Computed values

Crystal; System; Functional; Remark; Result
the gas-phase dissociation CrO2Cl(NH2) → CrO2Cl + NH2; -; r2SCAN-D4//ωB97X-D3(BJ); "not checked against measurements; the double hybrid and the other functionals disagree"; BDE at 0 K 3.16 eV
Ge(100)-2×1 saturated with one OH and one H per dimer (OH groups aligned on one side of the row); "band of the antisymmetric Hf-N stretch of N bonded to two C and Hf (mixed with the rock of CH3 bonded to N; skeletal bend at N bonded to two C and Hf; one mode per cell) at the reacting site after the step O-H* + Hf(NEtMe)4 → O-Hf(NEtMe)3* + HNEtMe, computational cell 1.3 nm² in area"; rev-vdW-DF2; the product may have lower forms; mean length of the bonds involved in the stretch 2.062 Å
amorphous multicomponent oxide with In, Ga and Zn cations in a mole ratio of 2:1:1; "In atom (bonded to 5 O; 3.47 Å from the defect) at interstitial H (charge -1; as H on metal; nearest metals In at 1.9 Å, In at 1.9 Å, In at 2.9 Å, Zn at 3.3 Å and Ga at 3.4 Å)"; r²SCAN; "such values missed their lab check, which had only other elements; a learned potential made the glass; usually not the lowest form at this charge; the sign means little, as η is near 1"; "¹¹⁵In NQCC (C_Q) -107 MHz; quadrupolar asymmetry parameter η_Q 0.96"
the reaction MoBr2* + H* → MoBr* + HBr* on Mo(110); -; harmonic transition-state theory on rev-vdW-DF2; "this method missed its lab check on barriers; probably too high; only an estimate, as no saddle converged"; "log10 of the forward reaction rate per site in s⁻¹ at unit coverages and 200 °C -12.5; log10 of the forward reaction rate per site in s⁻¹ at unit coverages and 300 °C -7.8; log10 of the forward reaction rate per site in s⁻¹ at unit coverages and 400 °C -4.5"
Si; In-Na pair (In_{Si}–Na_{i}), q = 0; r²SCAN; "such values missed their lab check; one k-point can split like atoms by about 0.3 eV; the frozen core may make Si's shifts 10 to 20% too large"; "initial-state Si 2p core-level binding-energy shift relative to the perfect crystal, averaged over 3 atoms 2.4 Å from the defect center -0.37 eV; initial-state Si 2p core-level binding-energy shift relative to the perfect crystal, averaged over 3 atoms 3.2 Å from the defect center 0.20 eV; initial-state Si 2p ΔBE referenced to the defect-free host (1 atom, distance to defect center 3.7 Å, algebraic minimum over 2 nonequivalent sites at that distance) -0.42 eV; mean Si 2p BE shift vs. defect-free bulk in the initial-state approximation (3 atoms 3.7 Å from the defect centre, higher-valued of 2 groups at this distance) 0.19 eV; initial-state Si 2p core-level shift ΔE_B with respect to the perfect crystal for the atom at 4.0 Å from the defect centre -0.07 eV; initial-state Si 2p core-level binding-energy shift relative to the perfect crystal, averaged over 3 atoms 4.8 Å from the defect center -0.07 eV"
(101) face of alpha-cristobalite SiO2 carrying 4.9 hydroxyls per square nanometre as single silanols; "Si atom (in C4H12NOSi; bonded to O, N and C, and to O of the surface) of the adsorbed product of the step O-SiMe2(NMe2)* + N2O → O-SiMe(NMe2)(OMe)* + N2 (earlier: SiMe2(NMe2)2 binds at O-H and loses NMe2 as HNMe2), adsorbed at a surface density of 0.61 × 10¹⁴ per cm²"; PBEsol ΔSCF on r2SCAN+rVV10 geometries; "its lab check passed, but had no case like this; the product may have lower forms"; "Si 2p3/2 XPS binding energy referred to the vacuum level of the surface before adsorption and calibrated to a single measured peak 107.59 eV; Si 2p3/2 core-level shift with respect to the substrate line -0.82 eV"
Ru(0001) with one hcp-bound O atom per four top-layer Ru atoms (2×2 periodicity); "surface O atom (bonded to Ru, and to Si of the adsorbate; 0.8 Å above the adsorbate-free surface's top heavy atom) beside reacted SiHCl3 (split into Cl2Si (on O and Ru), H (on Ru) and Cl (on Ru)), adsorbed at a surface density of 0.99 × 10¹⁴ per cm²"; r2SCAN+rVV10; other products may be lower; "bond distance R(O–Ru) 2.04 Å; O(surface)-Si(adsorbate) bond distance 1.61 Å"
bare Cu(111); "reaction Hf(NMe2)4 → C8H23HfN4* + H* (by C-H scission; Hf(NMe2)4 = tetrakis(dimethylamido)hafnium) at a full inhibitor layer of 1-octanethiol (bound by OctSH → C8H17S* + ½ H2; 6.1 per nm²), 1.48 nm² cell, gas at 10 Pa"; transition-state theory on rev-vdW-DF2//r2SCAN+rVV10; "not checked against measurements; a structure isn't fully relaxed; a surface atom is drawn up, over an unknown barrier; from a constrained structure, not a true saddle; its electronic state is in doubt; the final products' energy is unknown; with estimated vibrations"; "log10 of the net rate per site in s⁻¹ at 150 °C, for this reaction in the absence of competing ones -53.5; log10 of the net rate per site in s⁻¹ at 250 °C, for this reaction in the absence of competing ones -44.3; log10 of the net rate per site in s⁻¹ at 350 °C, for this reaction in the absence of competing ones -38.1"
near-interfacial V_O in an amorphous ZrO2/Al2O3 bilayer, both layers amorphous; a-ZrO2 side, 1.7 Å from interface 2, local coordination 1 Al + 2 Zr; r²SCAN; "one site in one model; a nearby site is lower; a lower state of another sort isn't counted; includes a wider rearrangement of the stack; the carrier is trapped on other atoms nearby; not converged with the cell's size; a lower structure may be missing; the same calculation in HSE06 missed its lab check"; defect level (+2/+1) above E_V of a-ZrO2 2.61 eV
low-density a-InGaZnO4 (ρ = 5.24 g/cm³); "O atom (bonded to 1 In and 2 Zn; to 2 In and 2 Zn without the defect; 3.13 Å from the defect) at an O vacancy holding two H (charge 0; as two H on metals; the missing O was bonded to 1 In, 1 Ga and 1 Zn; nearest metals Ga at 1.7 Å, Zn at 1.8 Å, In at 2.7 Å, Zn at 2.8 Å and In at 3.5 Å)"; LAK on r2SCAN geometries; "such values missed their lab check; a learned potential made the glass"; ¹⁷O QCC (C_Q) 3.68 MHz
hydroxylated monoclinic HfO2(-111), with 2.3 terminal OH and 2.3 bridging OH per nm²; "surface Hf atom (bonded to 6 O, and to N of the adsorbate; 1.9 Å below the adsorbate-free surface's top heavy atom) beside intact adsorbed NF3, coverage 0.76 per nm²"; HSE06 ΔSCF on r2SCAN+rVV10 geometries; "its lab check passed, but had no case like this; its calibration, in a metal, may not carry over; at best metastable, as a reacted form is lower; less sure for a transition metal in a compound"; Hf 4f7/2 XPS binding energy referred to the vacuum level of the surface before adsorption and calibrated to a single measured peak 21.52 eV
first transition state in GaAs hydrolysis in liquid water, modeled as Ga-As bond breaking in the Ga(OH)2(H2O)-AsH2 cluster; "6 further explicit waters, in pure water, hydrolysis; at this point: H transfer"; B3LYP-D4/C-PCM; -; "internuclear distance of the scissile Ga–As bond to the leaving group 2.445 Å; imaginary-mode frequency ν_i (magnitude) 1017 cm⁻¹"
the reactant complex of the gas-phase abstraction Ru(cymene)(chd) + H → Ru(cyclo[CH2CHCHCHCHCH])(cymene) + H2; "doublet; chd: 1,3-cyclohexadiene, cymene: p-cymene"; ωB97X-D3(BJ); -; "entropy change from the isolated reactants at 298 K and 1 bar -94.6 J/(mol K); Ru···H separation in the additional bonding contact between the reactants 1.62 Å; order of the additional ruthenium-hydrogen bond between the two reacting species from Mayer analysis 0.83; sum of Hirshfeld atomic charges Σq over the fragment from reactant 1 0.10 e; total spin population on the atoms of the first reactant 0.91"
the aqueous cleavage of the Si-O bond of Si(CH3)2(OH)-OSi(OH)3 (a cluster model of a low-k organosilicate) by water (helped by H3PO4); 3 further explicit waters, etchant at 1 mol/L, associative path; ωB97M-V/SMD//B3LYP-D4; this method missed its lab check; "activation free energy at 25 °C (largest rise from the reactants or any earlier minimum) 100.3 kJ mol⁻¹; log10 of the reaction rate per bond in 1/s from the Eyring equation at 25 °C with 1 M etchant -4.8; log_10 of the second-order transition-state theory rate constant per bond in M⁻¹ s⁻¹ (25 °C, dilute limit) -4.8"
bare (100) face of TiN; intact adsorbed NMe3, adsorbed at a surface density of 0.86 × 10¹⁴ per cm²; r2SCAN on r2SCAN+rVV10 geometries; -; work function Φ of the adsorbate/substrate system 2.16 eV
organosilicate glass (SiCOH) in porous form (methyl:Si = 2:3, cell formula Si27C18O45H54); one Kr atom, at one supercell's bottleneck, with a closest Kr–H contact of 3.08 Å and its centre 3.04 Å from the nearest atom of the empty host; transition-state theory on r2SCAN+rVV10; "not checked against measurements; the glass is a bond-switching model; what the saddle joins is unconfirmed; a lower path may be missing; the top is approximate, as no saddle converged; uncertain by an order of magnitude or more; a real film may be far more permeable"; "log10 of that cell's dilute-gas permeability in mol/(m s Pa) at 25 °C -11.6; log10 of that cell's dilute-gas permeability in mol/(m s Pa) at 200 °C -12.1; log10 of that cell's dilute-gas permeability in mol/(m s Pa) at 400 °C -12.4"